* CsZr6C4Sb3 (R-3m): r²SCAN incompressibility 58 GPa
* gallium tantalate (GaTaO4) (I41md), (100) facet: r²SCAN ionization potential 8.08 eV
* Fe1 I12 Pt5 (I-4m2): r2SCAN+rVV10 cell volume per atom 36.4 Å3/atom
* As1 Ni1 Sc2 (Pmmn): r²SCAN crystal density 4.93 g/cc, formation energy ΔE_cp relative to the most competing phases 70 meV per atom, energy of cohesion 4.85 eV atom⁻¹, N(E_F) 0.42 per eV per atom
* Bi4 K1 Re16 Ta14 Ti4 (P4/mmm): r²SCAN crystal density 15.17 g/cc, formation energy ΔE_cp relative to the most competing phases 25 meV per atom, energy of cohesion 7.14 eV atom⁻¹, N(E_F) 0.21 per eV per atom
* H-type La2Si2O7 (P-1), (001) surface, against: SiC: HSE06, as a correction to r2SCAN HSE06-calculated ionization energy (IE) 7.51 eV, E_vac − E_C (HSE06) 0.93 eV
* O7 P2 Ru1 Zn1 (P21/c): r2SCAN+rVV10 incompressibility 150 GPa
* Ga4 S3 Se1 (P63/mmc): HSE computed band gap 2.45 eV
* Al3 O8 Zn3 (R-3m), neutral V_O center: r²SCAN total magnetic moment change ΔM upon vacancy formation -2.04 μB
* Ge2 S6 Sc6 V1 (Fm-3m): r²SCAN cell volume per atom 19.6 Å3/atom
* Pt2GaSi (P21/m): r²SCAN cell volume per atom 15.5 Å3/atom
* Cu3 Hf3 Sb1 Sn3 (R3c): r2SCAN+rVV10 net magnetic moment μ 0.00 μB per atom
* Br2 C12 Pr1 (Fmmm): r2SCAN+rVV10 (remark: 4f moments left out) net magnetic moment μ 0.00 μB per atom
* O47 S1 Sb16 W8 (P1): r2SCANh enthalpy of formation -1.76 eV atom⁻¹
* La1 Nb3 O6 (P63/mcm): r²SCAN weighted surface energy γ̄ (Wulff shape) 1.74 J/m², fractional area of the dominant set of symmetry-equivalent faces on the Wulff polyhedron 28 %, flatness of the Wulff construction 1.07, elongation of the Wulff shape 1, degree of sphericity of the equilibrium crystal habit 0.96, energy of formation for a particle 5 nanometres in size -2.802 eV atom⁻¹
* H2 Li1 O4 V1 (010) surface (C2/c): r2SCAN+rVV10 surface energy 0.57 J/m²